Calculated properties

amorphous TiSi2O6, one N2 molecule, at one cell's bottleneck, in a ring of 2 Ti, 4 Si and 6 O atoms, centred 1.89 Å from the nearest atom of the undisturbed glass, closest contact N to O 2.52 Å / r2SCAN on r2SCAN+rVV10 geometries (remark: not checked against measurements; a learned potential made the glass) / ETS − E_gas for permeation (TS: highest point of the easiest path through the glass, gas: free-gas reference state): 1.33 eV / migration barrier from the lowest-energy site to the highest saddle point on the most favorable path through the glass: 1.37 eV
amorphous Nb2O5, one Kr atom / r2SCAN on r2SCAN+rVV10 geometries (remark: not checked against measurements; a learned potential made the glass; in some cells one of the path's saddles is unconfirmed, so the barrier may be too low, or the gas only turns or shifts at the saddle) / median Ea for permeation (highest transition state on the easiest route through the glass vs. the free gas, n = 5 cells): 3.14 eV / median diffusion activation energy ED (5 cells, maximum along the most favourable pathway through the glass, measured from the most stable site): 2.47 eV
amorphous Na2Si2O5, one triplet O2 molecule / r2SCAN+rVV10 (remark: not checked against measurements; a learned potential made the glass; the search can miss sites where the gas takes an electron or reacts; in some cells a lower path may be missing, or one of the path's saddles is unconfirmed, so the barrier may be too low) / median Ea for permeation (highest transition state on the easiest route through the glass vs. the free gas, n = 5 cells): 1.20 eV / permeation barrier height ΔE‡ + ΔZPE (highest point of the easiest path through the glass minus the free gas, median of 5 cells): 1.25 eV / median diffusion activation energy ED (5 cells, maximum along the most favourable pathway through the glass, measured from the most stable site): 1.25 eV / diffusion activation barrier ED with zero-point vibrational energy (deepest well to the highest point on the easiest path through the amorphous matrix, median for 5 cells): 1.26 eV
organosilicate glass (SiCOH) with CH2 as a quarter of its bridges (modelled as Si32C16O48H32), one HF molecule, at one cell's bottleneck, in a ring of 11 Si, 5 C and 6 O atoms, centred 1.52 Å from the nearest atom of the undisturbed glass, closest contact F to H 2.17 Å / r2SCAN on r2SCAN+rVV10 geometries (remark: not checked against measurements; the glass is a bond-switching model) / ETS − E_gas for permeation (TS: highest point of the easiest path through the glass, gas: free-gas reference state): -0.02 eV / migration barrier from the lowest-energy site to the highest saddle point on the most favorable path through the glass: 0.45 eV
Y2O3 in non-crystalline form, one Ar atom, at one cell's bottleneck, in a ring of 5 Y and 5 O atoms, centred 1.61 Å from the nearest atom of the undisturbed glass, closest contact Ar to O 2.66 Å / PBE0-D3(BJ) on r2SCAN+rVV10 geometries (remark: not checked against measurements; a learned potential made the glass; bonds of the glass change; one of the path's saddles is unconfirmed, so the barrier may be too low; a lower path may be missing) / ETS − E_gas for permeation (TS: highest point of the easiest path through the glass, gas: free-gas reference state): 3.57 eV / migration barrier from the lowest-energy site to the highest saddle point on the most favorable path through the glass: 2.33 eV
GeSe2 in non-crystalline form, one triplet O2 molecule, at one cell's bottleneck, centred 2.12 Å from the nearest atom of the undisturbed glass, closest contact O to Se 2.76 Å / rev-vdW-DF2 on r2SCAN+rVV10 geometries (remark: not checked against measurements; a learned potential made the glass; the search can miss sites where the gas takes an electron or reacts; the top is approximate, as no saddle converged) / ETS − E_gas for permeation (TS: highest point of the easiest path through the glass, gas: free-gas reference state): 0.46 eV / migration barrier from the lowest-energy site to the highest saddle point on the most favorable path through the glass: 0.69 eV
La2Si2O7 in non-crystalline form, one triplet O2 molecule, at one cell's bottleneck, in a ring of 3 La, 2 Si and 5 O atoms, centred 1.63 Å from the nearest atom of the undisturbed glass, closest contact O to O 2.34 Å / r2SCAN on r2SCAN+rVV10 geometries (remark: not checked against measurements; a learned potential made the glass; bonds of the glass change; the search can miss sites where the gas takes an electron or reacts; one of the path's saddles is unconfirmed, so the barrier may be too low; a lower path may be missing) / ETS − E_gas for permeation (TS: highest point of the easiest path through the glass, gas: free-gas reference state): 2.33 eV / migration barrier from the lowest-energy site to the highest saddle point on the most favorable path through the glass: 1.72 eV
Si52N56H16 model of Si-rich a-SiN:H with 13% hydrogen content, one N2 molecule / r2SCAN on r2SCAN+rVV10 geometries (remark: not checked against measurements; the glass is a bond-switching model; for the intact gas, which may also react with the glass; may be too low, as a cell with no path isn't counted; in some cells the gas reacts beyond the saddle, or the gas is partly an ion, which semilocal DFT favours) / median Ea for permeation (highest transition state on the easiest route through the glass vs. the free gas, n = 3 cells): 4.62 eV / median diffusion activation energy ED (3 cells, maximum along the most favourable pathway through the glass, measured from the most stable site): 4.50 eV
ZrO2 in non-crystalline form, one triplet O2 molecule, at one cell's bottleneck, in a ring of 4 Zr and 4 O atoms, centred 1.43 Å from the nearest atom of the undisturbed glass, closest contact O to O 2.07 Å / r2SCAN on r2SCAN+rVV10 geometries (remark: not checked against measurements; a learned potential made the glass; the search can miss sites where the gas takes an electron or reacts; for the intact gas, which may also react with the glass; the gas is partly an ion, which semilocal DFT favours; some of the gas's spin passes to the glass; a lower path may be missing) / ETS − E_gas for permeation (TS: highest point of the easiest path through the glass, gas: free-gas reference state): 4.04 eV / migration barrier from the lowest-energy site to the highest saddle point on the most favorable path through the glass: 3.01 eV
borophosphosilicate glass (BPSG) with 3 B and 2 P atoms per 14 Si atoms (Si28B6P4O75 cell), one triplet O2 molecule, at one cell's bottleneck, in a ring of 5 Si, 3 B, 2 P and 10 O atoms, centred 2.05 Å from the nearest atom of the undisturbed glass, closest contact O to B 2.48 Å / PBE0-D3(BJ) on r2SCAN+rVV10 geometries (remark: not checked against measurements; the glass is a bond-switching model; the search can miss sites where the gas takes an electron or reacts) / ETS − E_gas for permeation (TS: highest point of the easiest path through the glass, gas: free-gas reference state): 0.88 eV / migration barrier from the lowest-energy site to the highest saddle point on the most favorable path through the glass: 1.04 eV
InGaZnO4 in non-crystalline form, one N2 molecule, at one cell's bottleneck, centred 1.98 Å from the nearest atom of the undisturbed glass, closest contact N to O 1.60 Å / r2SCAN+rVV10 (remark: not checked against measurements; a learned potential made the glass; bonds of the glass change; the gas reacts beyond the saddle; the gas is partly an ion, which semilocal DFT favours; a lower path may be missing) / ETS − E_gas for permeation (TS: highest point of the easiest path through the glass, gas: free-gas reference state): 3.60 eV / migration barrier from the lowest-energy site to the highest saddle point on the most favorable path through the glass: 2.50 eV / ZPE correction to the activation energy of permeation: 0.07 eV
As2Se3 in non-crystalline form, one CH4 molecule, at one cell's bottleneck, centred 2.43 Å from the nearest atom of the undisturbed glass, closest contact H to Se 2.44 Å / PBE0-D3(BJ) on r2SCAN+rVV10 geometries (remark: not checked against measurements; a learned potential made the glass; a lower path may be missing) / ETS − E_gas for permeation (TS: highest point of the easiest path through the glass, gas: free-gas reference state): 0.60 eV / migration barrier from the lowest-energy site to the highest saddle point on the most favorable path through the glass: 0.86 eV
amorphous MgAl2O4, one N2 molecule, at one cell's bottleneck, in a ring of 4 Al, 1 Mg and 5 O atoms, centred 1.09 Å from the nearest atom of the undisturbed glass, closest contact N to Mg 2.26 Å / PBE0-D3(BJ) on r2SCAN+rVV10 geometries (remark: not checked against measurements; a learned potential made the glass; bonds of the glass change; a lower path may be missing) / ETS − E_gas for permeation (TS: highest point of the easiest path through the glass, gas: free-gas reference state): 4.51 eV / migration barrier from the lowest-energy site to the highest saddle point on the most favorable path through the glass: 2.61 eV
amorphous SiOₓ with x = 1.5 (modelled as Si44O66), one HF molecule, at one cell's bottleneck, in a ring of 14 Si and 12 O atoms, centred 3.04 Å from the nearest atom of the undisturbed glass, closest contact H to O 2.68 Å / r2SCAN+rVV10 (remark: not checked against measurements; the glass is a bond-switching model; a lower path may be missing) / ETS − E_gas for permeation (TS: highest point of the easiest path through the glass, gas: free-gas reference state): -0.30 eV / migration barrier from the lowest-energy site to the highest saddle point on the most favorable path through the glass: 0.29 eV / ZPE correction to the activation energy of permeation: 0.02 eV
BSG oxide with a 4:15 B-to-Si atomic ratio (simulation cell Si30B8O72), one NH3 molecule / PBE0-D3(BJ) on r2SCAN+rVV10 geometries (remark: not checked against measurements; the glass is a bond-switching model; in some cells a lower path may be missing) / median Ea for permeation (highest transition state on the easiest route through the glass vs. the free gas, n = 5 cells): 0.63 eV / median diffusion activation energy ED (5 cells, maximum along the most favourable pathway through the glass, measured from the most stable site): 1.69 eV